Calculated properties

formula & symmetry & system & theory & remark & result \\
\hline
Sr6ScAl(BO3)6 & R-3 & temp. 600 K & r2SCAN meta-GGA & - & lattice thermal conductivity 1.7 W/(m K); isotopically pure lattice thermal conductivity 1.7 W/(m K); lattice thermal conductivity in 100 nm grains 1.5 W/(m K); lattice thermal diffusivity 0.57 mm²/s; isochoric heat capacity 3.03 MJ/(m³ K); heat capacity weighted anharmonic linewidth percent of frequency 4.2 \\
Ag2Ga2GeO6 & C2/m & temp. 300 K & r2SCAN meta-GGA & - & lattice thermal conductivity (a) 15 W/(m K); lattice thermal conductivity (b) 14 W/(m K); lattice thermal conductivity (c) 22 W/(m K) \\
Ba4SbAsO & I4mm & temp. 300 K & r²SCAN+rVV10 & - & lattice thermal conductivity (a) 0.94 W/(m K); lattice thermal conductivity (b) 0.94 W/(m K); lattice thermal conductivity (c) 0.66 W/(m K) \\
calcium cyanamide (CaCN2) & R-3m & temp. 600 K & r2SCAN meta-GGA & - & lattice thermal conductivity (a) 5.3 W/(m K); lattice thermal conductivity (b) 5.3 W/(m K); lattice thermal conductivity (c) 6.0 W/(m K) \\
Ca2NbO3N & Cmc21 & at 300 K & r2SCAN meta-GGA & - & lattice thermal conductivity 7.7 W/(m K); isotopically pure lattice thermal conductivity 7.8 W/(m K); lattice thermal conductivity in 100 nm grains 5.0 W/(m K); lattice thermal diffusivity 3.4 mm²/s; isochoric heat capacity 2.30 MJ/(m³ K); heat capacity weighted anharmonic linewidth percent of frequency 1.8 \\
CuIn5Se8 & P-42m & temp. 600 K & r²SCAN+rVV10 & - & lattice thermal conductivity (a) 1.6 W/(m K); lattice thermal conductivity (b) 1.6 W/(m K); lattice thermal conductivity (c) 1.3 W/(m K) \\
delta-Pd2Al3 & P-3m1 & temp. 600 K & r2SCAN meta-GGA & metallic, and in good metals electrons carry most of the heat; the lattice part leaves out scattering by electrons, so may be too high & lattice thermal conductivity 4.3 W/(m K); isotopically pure lattice thermal conductivity 4.3 W/(m K); lattice thermal conductivity in 100 nm grains 2.8 W/(m K); lattice thermal diffusivity 1.7 mm²/s; isochoric heat capacity 2.54 MJ/(m³ K); heat capacity weighted anharmonic linewidth percent of frequency 3.1 \\
AgZnGaS3 & Cm & at 600 K & r2SCAN meta-GGA & - & lattice thermal conductivity (a) 1.1 W/(m K); lattice thermal conductivity (b) 1.6 W/(m K); lattice thermal conductivity (c) 1.1 W/(m K) \\